Calculated properties

compound	system	functional	remark	result
bare Cu(111)	ordered monolayer of the carboxylic acid C9H18O2 (R-COOH → RCOO* + ½ H2, R = octyl), 4.55 molecules per nm², 1 per cell	optB88-vdW on rev-vdW-DF2 geometries	not checked against measurements; noisy by about 0.05 eV	work function of the uncoated surface 5.09 eV
clean Ru(0001)	reaction Hf(NMe2)4 → Hf(NMe2)3* + NMe2* (Hf(NMe2)4 = tetrakis(dimethylamido)hafnium) at a full inhibitor layer of iodoethane (bound by EtI → C2H4* + I* + ½ H2; 2.5 per nm²), less one molecule per cell,, at a gas pressure of 10 Pa, in a 1.57 nm² simulation cell	transition-state theory on r²SCAN+rVV10	not checked against measurements; the inhibitors move aside, over an unknown barrier; with estimated vibrations	log10 of the prefactor of the reaction from the adsorbed state in s⁻¹ (250 °C) 13.1; log10 of the rate constant of the reaction from the adsorbed state in s⁻¹ (250 °C) 7.2
F-covered bixbyite In2O3(111) with 3.4 F atoms per nm²	reaction In* + 3 F* + 2 Hhfac(g) → In vacancy + InF(hfac)2(g) + 2 HF(g) at a top In atom (originally bonded to 3 O and 3 F), surface unit cell of 1.78 nm²	HSE06-D3(BJ)//r²SCAN+rVV10	r2SCAN+rVV10 missed its lab check on which materials etch	overall reaction energy per atom removed 4.88 eV
isolated ruthenium adatom on an unsupported 2H-MoSe2 monolayer	-	r²SCAN+rVV10	-	most stable charge with Fermi level in mid gap 0.00 e
(012) twin boundary of MnP-structured NiSi	-	r²SCAN	-	radius of the largest interstitial hole, to the nearest nucleus 2.08 Å
vapor-phase SiH2 insertion into a bond of MoCl4 producing Mo(SiH2Cl)Cl3	-	PBE0-D3(BJ)//ωB97X-D3(BJ)	the same calculation in ωB97M-V missed its lab check on transition metals' reaction enthalpies	reaction enthalpy at 298 K -254.7 kJ/mol
aqueous [RuF(OH)3(H2O)2]	octahedral, triplet	ωB97M-V/SMD//B3LYP-D4 with no outer waters	-	HOMO energy -9.724 eV; LUMO energy (may be a diffuse state) -0.891 eV; continuum solvation energy -178.9 kJ/mol; dipole moment 10.07 D
amorphous InGaZnO4	random atom, defect-free	r²SCAN ΔSCF	not checked against measurements; a learned potential made the glass	core-level O 1s binding-energy shift (relative to its element's mean in the defect-free film, mean over 64 sites) 0.02 eV; core-level O 1s binding-energy shift (relative to its element's mean in the defect-free film, lowest of 64 sites) -0.95 eV; core-level O 1s binding-energy shift (relative to its element's mean in the defect-free film, highest of 64 sites) 1.08 eV; scatter (1σ) of the core-level O 1s binding-energy shift (over 64 sites) 0.45 eV; core-level O 1s binding-energy shift (relative to its element's mean in the defect-free film, mean over the 5 sites where it's bonded to 2 Ga and 1 Zn) 0.38 eV; core-level O 1s binding-energy shift (relative to its element's mean in the defect-free film, mean over the 6 sites where it's bonded to 2 In, 1 Ga and 1 Zn) -0.03 eV